DFT results

Q: What does PET-MAD-S 1.6 (machine-learned potential) give for rhombohedral NbSi3C4 (No. 160)?
A: The VRH shear modulus G is 127.3 GPa, the E_VRH is 316.1 GPa, the elastic stiffness c11 is 413.6 GPa, the elastic stiffness c12 is 85.10 GPa, the elastic stiffness c13 is 92.65 GPa and the elastic stiffness c33 is 468.7 GPa.

Task: estimate the PBEsol result for rhombohedral GaLuO3 (No. 161).
Answer: VRH shear modulus G 71.38 GPa, E_VRH 186.4 GPa, elastic stiffness c11 315.1 GPa, elastic stiffness c12 167.2 GPa, elastic stiffness c13 93.13 GPa and elastic stiffness c33 185.9 GPa

Task: estimate the SevenNet-l3i5 (machine-learned potential) result for PdPt3Ge4 (Pm).
Answer: VRH shear modulus G 25.13 GPa, E_VRH 70.79 GPa, maximum zone-centre phonon frequency ω_max of the modelled cell 213.8 cm^-1, mixing enthalpy with respect to Pnma PtGe and Pnma PdGe -5.871 meV/atom, isotropic Poisson ratio (VRH) 0.408 and longitudinal wave speed cL in a polycrystal 3.667 km/s

Task: estimate the MACE-MPA-0 (machine-learned potential) result for In3GaPSb3 (Amm2).
Answer: VRH shear modulus G 19.06 GPa, E_VRH 50.00 GPa, maximum zone-centre phonon frequency ω_max of the modelled cell 275.1 cm^-1, mixing enthalpy with respect to Amm2 Ga4PSb3 and Amm2 In4PSb3 30.30 meV/atom, isotropic Poisson ratio (VRH) 0.312 and HV (empirical estimate) 2.878 GPa

Task: estimate the MEAM (force field) result for MnFe6 (C2/m).
Answer: VRH shear modulus G 42.91 GPa, E_VRH 118.5 GPa, isotropic Poisson ratio (VRH) 0.380, longitudinal wave speed cL in a polycrystal 5.338 km/s, polycrystalline shear wave velocity 2.345 km/s and Debye temperature from elastic constants 345.7 K

Q: What does MACE-MPA-0 (machine-learned potential) give for monoclinic CrFeB8 (No. 10)?
A: The VRH shear modulus G is 201.3 GPa, the E_VRH is 485.4 GPa, the isotropic Poisson ratio (VRH) is 0.206, the longitudinal wave speed cL in a polycrystal is 11.08 km/s, the polycrystalline shear wave velocity is 6.744 km/s and the Debye temperature from elastic constants is 1144 K.

Task: estimate the r2SCAN result for orthorhombic ordered In0.5Al0.25Ga0.25P0.5As0.5 (No. 42).
Answer: VRH shear modulus G 39.37 GPa, E_VRH 99.81 GPa, mixing enthalpy with respect to Pmm2 InGaPAs and Pmm2 InAlPAs 1.069 meV/atom, isotropic Poisson ratio (VRH) 0.268, HV (empirical estimate) 5.945 GPa and longitudinal wave speed cL in a polycrystal 5.180 km/s

Task: estimate the PBEsol+D3(BJ) result for ZnCd3S4 (P-43m).
Answer: VRH shear modulus G 17.10 GPa, E_VRH 47.35 GPa, mixing enthalpy with respect to F-43m ZnS and F-43m CdS 8.848 meV/atom, isotropic Poisson ratio (VRH) 0.385, longitudinal wave speed cL in a polycrystal 4.348 km/s and polycrystalline shear wave velocity 1.883 km/s

Q: What does PET-OMat-S+D3(BJ) (machine-learned potential) give for rhombohedral ordered AlP0.75As0.25 (No. 160)?
A: The VRH shear modulus G is 44.77 GPa, the E_VRH is 114.0 GPa, the elastic stiffness c11 is 152.5 GPa, the elastic stiffness c12 is 54.16 GPa, the elastic stiffness c13 is 44.70 GPa and the elastic stiffness c33 is 163.4 GPa.

Task: estimate the MACE-MPA-0 (machine-learned potential) result for Si2CGe (Pmn21).
Answer: VRH shear modulus G 48.34 GPa and E_VRH 128.3 GPa

Task: estimate the PET-MAD-S 1.6 (machine-learned potential) result for Hf3ZrNb4N8 (P-6m2).
Answer: VRH shear modulus G 179.7 GPa, E_VRH 430.6 GPa, elastic stiffness c11 485.6 GPa, elastic stiffness c12 140.2 GPa, elastic stiffness c13 83.79 GPa and elastic stiffness c33 553.1 GPa

Q: What does SevenNet-l3i5 (machine-learned potential) give for orthorhombic MgCdZnS3 (No. 36)?
A: The VRH shear modulus G is 19.73 GPa, the E_VRH is 53.08 GPa and the maximum zone-centre phonon frequency ω_max of the modelled cell is 349.2 cm^-1.